Computed values

Compound  Symmetry  System  Functional  Result  experiment
TiTaGe(001) slab  I4/mmm  21.2-Å-thick slab  r²SCAN  work function 3.61 eV  -
Ta₂Mo  P3̄m1  neutral molybdenum vacancy, cell size N_atoms = 36  r²SCAN+SOC  density of states within about 0.4 eV of the Fermi level 1.012 states/eV per atom  -
A15 Cr₃Ge  -  cadmium substituting for germanium, substitution level 1/8  HSE03  density of states within about 0.4 eV of the Fermi level 0.594 states/eV per atom  -
Ca2SnO4  Imma  V substituting for Sn, 1 in 4  GW (G0W0@r²SCAN)  calculated widest gap near the Fermi level 2.515 eV; calculated gap between filled and empty levels 2.515 eV  undoped Ca2SnO4 (Pbam): band gap 5.05 eV